Computed values

Within r2SCAN, Pt2IrTeSe5 (Pm, monoclinic) (temperature: 300) is found to have a lattice thermal conductivity along c at 300 K by the Boltzmann equation in r2SCAN of 4.62 W/(m K). Within r2SCAN, Gd8Sc8W7TeO48 (P1, triclinic) (remark: the magnetic order is undecided) is found to have a largest atomic moment of 6.87 μB, a magnetisation of 0.00 T and a lead of parallel spins over the best other order of 0.0 meV per magnetic atom. vanadium molybdenum oxide (V2Mo3O14) (C2, monoclinic) was studied in r2SCAN+rVV10, where its volume equals 14.0 Å³/atom. PbHgS (P21/m) (temperature: 600, bands: hse06, doping: 20) was studied in Boltzmann transport at a constant relaxation time (r2SCAN's bands fitted to HSE06's, with spin-orbit coupling), where its Seebeck coefficient with 10²⁰ holes per cm³ at 600 K from the bands alone equals 173 μV/K, its conductivity mass with 10²⁰ holes per cm³ at 600 K equals 0.27 mₑ, its complexity factor with 10²⁰ holes per cm³ at 600 K equals 5.3, its peak power factor with holes at 600 K for 10 fs equals 31.4 μW/(cm K²), its peak power factor with holes at 600 K for 10 fs along the best axis equals 67.7 μW/(cm K²) and its ratio of the best axis's peak power factor with holes at 600 K to the worst axis's at that doping equals 7.3. Within r2SCAN, cristobalite-type BPO4 is found to have a density of 2.79 g/cm³, an energy above competing phases of -185 meV/atom and a cohesive energy of 5.97 eV/atom. Experiment gives it a density of 2.804 g/cm³ (tetragonal, X-ray density, grown by chemical transport). titanium tin oxide (TiSnO3) (R-3, rhombohedral) was studied in HSE06, where its calculated least direct gap equals 3.06 eV, its density equals 4.11 g/cm³ and its energy above competing phases equals 7 meV/atom. the Y-Tc compound YTc2 (Pnnm, orthorhombic) (no spin) was studied in r2SCAN, where its shear modulus equals 24 GPa and its Young's modulus equals 68.4 GPa. rock salt LaAs (Fm-3m, cubic) was studied in r2SCAN+rVV10, where its formation energy equals -1.83 eV/atom. Measurements on LaAs (Fm-3m) find a formation enthalpy of -73 kcal/mol, or -1.58 eV/atom (NaCl structure).